First-principles data

According to r²SCAN, the Sr-Au-Zn compound SrAu2Zn6 in P4/mmm has a states at the Fermi level of 0.27 per eV per atom.
At the r²SCAN level, lanthanum zinc silicide (La4ZnSi3) in Pmm2 shows a states at the Fermi level of 0.50 per eV per atom.
At the r²SCAN level, YMn5Al7 in Cm shows a states at the Fermi level of 0.55 per eV per atom.
At the r²SCAN level, the Pt-Cu-Ag compound PtCu4Ag in P-1 shows a states at the Fermi level of 0.34 per eV per atom.
At the r²SCAN level, the Cu-Ga compound CuGa3 in P4/mmm shows a states at the Fermi level of 0.29 per eV per atom.
At the r²SCAN level, the Zn-Ga-Al compound Zn3Ga2Al3 in Cmcm shows a states at the Fermi level of 0.32 per eV per atom.
According to r²SCAN, strontium platinum germanide (Sr2PtGe3) in Fmmm has a states at the Fermi level of 0.33 per eV per atom.
At the r²SCAN level, calcium copper aluminum silicide (CaCuAlSi2) in I-4m2 shows a states at the Fermi level of 0.24 per eV per atom.
At the r²SCAN level, the Ti-Rh-Zn compound Ti2Rh3Zn2 in C2/m shows a states at the Fermi level of 0.37 per eV per atom.
At the r²SCAN level, the Cr-Ru-Ir compound CrRu2Ir5 in Fmm2 shows a states at the Fermi level of 0.94 per eV per atom.
At the r²SCAN level, D019 trinickel aluminide shows a states at the Fermi level of 0.69 per eV per atom.
At the r²SCAN level, palladium zinc phosphide (Pd8Zn2P) in P4/mmm shows a states at the Fermi level of 0.57 per eV per atom.
According to r²SCAN, strontium magnesium platinum silicide (Sr2MgPt4Si3) in P-4m2 has a states at the Fermi level of 0.54 per eV per atom.
According to r²SCAN, the Sr-Ag-Au compound Sr3Ag2Au9 in Immm has a states at the Fermi level of 0.25 per eV per atom.
According to r²SCAN, nickel monosilicide in C2/m has a states at the Fermi level of 0.29 per eV per atom.
At the r²SCAN level, the Nd-Pt-Sn compound NdPtSn in Pnma shows a states at the Fermi level of 0.50 per eV per atom.
At the r²SCAN level, the Ti-Pd-Sn compound Ti8PdSn2 in C2/m shows a states at the Fermi level of 0.86 per eV per atom.
At the r2SCAN+rVV10 level, ZnSb in P-1 shows a states at the Fermi level of 0.071 per eV per atom.
According to r²SCAN, HfZr2Rh2PdAl3 in Amm2 has a states at the Fermi level of 0.47 per eV per atom.
At the r²SCAN level, the La-Ni-Ga compound LaNi2Ga3 in P6/mmm shows a states at the Fermi level of 0.54 per eV per atom.
According to r²SCAN, the Gd-Ni-Ga compound GdNiGa4 in Cmcm has a states at the Fermi level of 0.31 per eV per atom.
According to r²SCAN, DyNiGa in Pnma has a states at the Fermi level of 0.57 per eV per atom.
At the r²SCAN level, MnTe2 in Pnnm shows a states at the Fermi level of 0.15 per eV per atom.
According to r²SCAN, the Th-Cu-In compound ThCuIn in F-43m has a states at the Fermi level of 0.10 per eV per atom.